{"formula": "hexagonal lanthanum oxide", "case": "complex of a native O interstitial and Hf on the La site, charge 0, spin 1/2, about Cs symmetry, nucleus: O with 1 O at 2.13 Å and 5 La at 2.42 to 2.97 Å, with the most spin", "xc": "r2SCAN on HSE06 geometries", "remark": "this charge is never the stable one", "quadrupolar coupling constant χ of oxygen-17 [MHz]": -7.29, "local spin population from Voronoi analysis [electrons]": 0.473}
{"formula": "zinc blende GaN co-doped with 25% Zn and 25% Sn on the cation sites", "case": "stress-free, one quasi-random Ga24Zn12Sn12N48 cell", "xc": "DFT (PBEsol)", "remark": "not checked against measurements", "a-axis lattice parameter [Å]": 4.628}
{"formula": "Si–C bond cleavage by aqueous HF2⁻ in the low-k organosilicate cluster model Si(OH)3-CH3", "case": "6 further explicit waters, etchant at 1 mol/L, associative path", "xc": "PBE0-D3(BJ)/SMD//B3LYP-D4", "remark": "this method missed its lab check", "reactant-complex free energy at 25 °C, referenced to the free reactants [kJ mol⁻¹]": 3.7, "G(TS1) − G(separated reactants) for Si–F formation at 25 °C [kJ mol⁻¹]": 69.8, "Gibbs energy of the addition intermediate at 25 °C measured from the isolated reactants [kJ mol⁻¹]": 48.7, "Gibbs free energy of TS2 (Si–C bond cleavage with H transfer) relative to the separated reactants at 25 °C [kJ mol⁻¹]": 154.0, "Gibbs free energy of the product complex relative to the separated reactants at 25 °C [kJ mol⁻¹]": -84.8}
{"formula": "corundum (alumina)", "case": "complex of La on the Al site and C on the O site, charge 0, atom: C with 1 O at 1.71 Å, 3 Al at 1.90 to 1.98 Å and 1 La at 2.19 Å, part of the defect", "xc": "r2SCAN ΔSCF", "remark": "such values missed their lab check; less sure, as charge may have moved towards the hole", "C 1s BE shift referenced to the carbon-on-aluminum defect with charge +1 [eV]": -9.20, "final-state contribution to the C 1s core-level shift relative to C on the Al site in charge state +1 [eV]": -0.60}
{"formula": "unpassivated Si(100) surface, p(2×2) reconstruction with buckled dimers", "case": "etch step COF2(g) → COF (on 2 Si) + F (on 1 Si) (COF2 breaking its C-F bond), 1.18 nm² cell", "xc": "r2SCAN+rVV10", "remark": "not checked against measurements; the path starts from an adduct; the saddle covers only a later part of the step", "activation energy from the adsorbed state [eV]": 0.43, "ΔETS (relative to the separated reactants) [eV]": -1.18}
{"formula": "a-Ga-Zn-O (cation ratio Ga:Zn = 2:1)", "case": "Ga atom (neighbours O at 1.83, 1.84 and 1.87 Å; H at 1.59 Å; nearest metal Ga at 2.90 Å; 1.59 Å from the defect) at an O vacancy holding one H (charge +1; as H on metal; the missing O was bonded to 2 Ga and 1 Zn; nearest metals Ga at 1.7 Å, Zn at 2.0 Å, Ga at 2.5 Å, Zn at 2.9 Å and Ga at 3.1 Å)", "xc": "HSE06 on r2SCAN geometries", "remark": "such values missed their lab check; a learned potential made the glass; includes a lasting rearrangement of the glass", "⁷¹Ga quadrupole coupling C_Q (eQV_zz/h) [MHz]": 13.2, "quadrupolar asymmetry": 0.18}
{"formula": "H3PO4-mediated Al–Sb bond scission in the AlSb model cluster Al(OH)2(H2O)-SbH2 in water", "case": "3 further explicit waters, etchant at 1 mol/L, a path on which the metal first binds the new group", "xc": "ωB97M-V/SMD//B3LYP-D4", "remark": "this method missed its lab check; the metal has fewer neighbors than in many solids, so may react far more easily than its film; the metal may hold too few waters; ωB97M-V's barriers on metals are below measured ones", "ΔG‡ component at 25 °C from the electronic energy in vacuum [kJ mol⁻¹]": -14.9, "implicit solvation term in ΔG‡ (25 °C) [kJ mol⁻¹]": 40.6, "zero-point component ΔE_ZPE of the Gibbs activation energy at 25 °C [kJ mol⁻¹]": 3.6, "ΔH_therm contribution to ΔG‡(25 °C) [kJ mol⁻¹]": -2.3, "−TΔS contribution to ΔG‡ at 25 °C [kJ mol⁻¹]": 7.4}
{"formula": "O vacancy near the interface in HfO2/SiO2/Si(001)", "case": "1.7 Å into the amorphous SiO2 from interface 3, the second interface of SiO2 with HfO2, at a site bonded to 2 Si", "xc": "TASK", "remark": "one site in one model; shallow levels aren't counted", "most stable charge state over the full Si bandgap [e]": 0.00}
{"formula": "zirconium (Zr)", "sg": "P63/mmc", "case": "beryllium impurity atoms dissolved", "xc": "optB86b-vdW on r2SCAN geometries", "remark": "the same calculation in r2SCAN missed its lab check", "activation energy for interstitial diffusion at equilibrium, referenced to the most stable site [eV]": 1.30}
{"formula": "alpha-beryllium oxide", "case": "P on the Be site, charge +1, no free-carrier scattering, 1e20 defects/cm³, averaged over directions", "xc": "r2SCAN + T-matrix and Boltzmann transport", "remark": "this method missed its lab check on dopants that give free carriers; the defect's scattering is probably a little low", "κL (300 K, defect IFC perturbation only) [W/(m K)]": 122}
{"formula": "H at an interstitial site in amorphous In-Sn oxide (In:Sn = 9:1 at. ratio)", "case": "153-atom sample no. 6, Fermi level at the conduction band minimum, against ½H2", "xc": "HSE06 (relaxed in HSE06)", "remark": "a learned potential made the glass; not checked against measurements; includes a lasting rearrangement of the glass", "minimum E_form over sites (q = -1, hydroxyl next to 2 trapped electrons) [eV]": 0.23}
{"formula": "Mo((CH3)3CN)(N(CH3)2)2 adsorbed on Mo/Si-terminated tetragonal MoSi2(110)", "xc": "rev-vdW-DF2", "remark": "this method missed its lab check", "E_f (vs. Mo(s), CH4(g), NH3(g), H2(g)) [eV]": 4.24}
{"formula": "cyclo[CH2CHCHCHCHCH] adsorbed on Si/Ti-terminated C54-TiSi2(131) (axes a < b < c)", "xc": "RPBE//rev-vdW-DF2", "remark": "the same calculation in rev-vdW-DF2 missed its lab check", "formation energy referenced to gas-phase CH4 and H2 [eV]": 7.25}
{"formula": "β-Si3N4(0001) with NH2 and NH coverages of 6.0 and 6.0 nm⁻²", "case": "band of the rock of NH2 bonded to Si (one mode per cell) at the reacting site after the step N-H* + HfCl4 → N-HfCl3* + HCl, 1.5 nm² cell", "xc": "rev-vdW-DF2", "remark": "such values missed their lab check in r2SCAN+rVV10; the product may have lower forms; less sure, as it couples to atoms that were held", "ν̃_harm [cm⁻¹]": 800}
{"formula": "amorphous silicon nitride with excess silicon and 13 at.% incorporated H (SiN:H, simulated as Si52N56H16)", "case": "reaction Si-N + HBr → Si-Br + H-N of one molecule with one Si-N bond, at one 1.75 Å bond picked as typical, with the attacked Si bonded to 1 H and 3 N, and the leaving N to 3 Si at angles of 108° and 133° to the bond", "xc": "r2SCAN+rVV10", "remark": "not checked against measurements; the glass is a bond-switching model", "E(pre-reaction complex) − E(empty glass) − E(free molecule) [eV]": 1.75}
{"formula": "amorphous SiO2 with 4.1 OH per nm²", "case": "band of the symmetric Si-Cl stretch of Cl bonded to Si (one mode per cell) at the reacting site after the step O-H* + SiHCl3 → O-SiHCl2* + HCl, 1.5 nm² cell", "xc": "DFT (PBEsol)", "remark": "not checked against measurements; one small patch, and a learned potential made the glass; the product may have lower forms; less sure, as it couples to atoms that were held; rough, from few k-points", "integrated IR absorption intensity per cell, summed over both in-plane polarisations [km/mol]": 93}
{"formula": "niobium nitride (NbN)", "sg": "Fm-3m", "case": "under a constant hydrostatic tension of 2 GPa, in tension along [111], other stresses relaxed, stress and strain counted from the hydrostatic state", "xc": "r2SCAN meta-GGA", "remark": "in r2SCAN the structure is unstable, or nearly so, even before it's strained", "transverse strain along [1-10] at 15% tensile strain [%]": -5.3, "transverse strain along [1-10] at 17.5% tensile strain [%]": -5.9, "transverse strain along [1-10] at 20% tensile strain [%]": -6.4, "transverse strain along [1-10] at 22.5% tensile strain [%]": -6.8, "transverse strain along [1-10] at 25% tensile strain [%]": -7.2, "transverse strain along [1-10] at 27.5% tensile strain [%]": -7.5}
{"formula": "conversion of surface-bound HCOOH to surface-bound HCOO and one H adatom on Ru(0001) with acac preadsorbed at an areal density of 2.5 nm⁻²", "case": "1.59 nm² cell, acac: acetylacetonate", "xc": "rev-vdW-DF2", "remark": "not checked against measurements", "energy of reaction with all species adsorbed separately [eV]": -1.28}
{"formula": "missing nitrogen atom with 2 added fluorine atoms near the Si(001)/Si2N2O interface", "case": "0.2 Å into the Si from interface 1", "xc": "TASK", "remark": "one site in one model; shallow levels aren't counted", "stable charge state at the Si VBM [e]": 1, "stable charge state with the Fermi level at the conduction band minimum of Si [e]": -1}
{"formula": "gaseous SeH(SMe)", "case": "name: hydrido(methanethiolato)selenium", "xc": "binary-encounter-Bethe (BEB) theory on Hartree-Fock orbitals with an ωB97M-V threshold", "remark": "this method missed its lab check", "maximum total electron ionization cross section σ_max [Å²]": 11.3}
{"formula": "a-In-Ga-O (cation ratio In:Ga = 2:1)", "case": "O atom (neighbours Ga at 1.86 Å (which has 5 O), Ga at 1.87 Å (6 O), In at 2.15 Å (6 O)), defect-free, quenched sample 4, 1 eV broadening, energy scale calibrated to ZnO's measured peak", "xc": "LAK with a full core hole on r2SCAN geometries", "remark": "not checked against measurements; a learned potential made the glass", "O K-edge absorption cross section at the 1st of 2 peaks [Mb]": 0.96, "X-ray absorption cross-section σ at the 2nd of 2 O K-edge peaks [Mb]": 0.85}
{"formula": "Fe adatom (single, isolated) on monolayer h-BN", "case": "unreacted with the surface", "xc": "DFT (PBEsol)", "remark": "the same calculation in r2SCAN+rVV10 missed its lab check", "binding energy relative to the free atom (positive = bound) [eV]": 0.57}
{"formula": "β-ZrF4(100) with one extra ZrF4 unit", "case": "added Zr atom (originally bonded to 6 F) carrying 1 CF3COO (the surface has 1 F fewer), 1.54 nm² cell", "xc": "r2SCAN+rVV10", "Bader atomic charge of Zr [e]": 2.84, "summed ligand Bader charge [e]": -0.68, "outward relaxation of the Zr atom [Å]": 0.13, "shortest Zr–surface bond length [Å]": 2.14, "number of surface atoms still bonded to the Zr atom": 4}
{"formula": "initially clean Cu(111) with 6.1 Br atoms added per nm²", "case": "recoil ejection of CuBr from the surface, kick along the outward normal to the group CuBr as a whole with ligands that it shared with its neighbours, which has 9 Cu-Cu and 2 Br-Cu bonds to the surface and whose Cu lies 2.03 Å below the highest atom, 0.66 nm² cell at 0 K, one trajectory after a recoil of 6.232 eV", "xc": "r2SCAN molecular dynamics", "potential energy gained by the system at time 20.69 fs [eV]": 0.67, "potential energy gained by the system at time 36.86 fs [eV]": 1.28, "potential energy gained by the system at time 59.95 fs [eV]": 2.00, "potential energy gained by the system at time 81.25 fs [eV]": 2.70, "potential energy gained by the system at time 106.4 fs [eV]": 3.31, "potential energy gained by the system at time 131.56 fs [eV]": 3.64}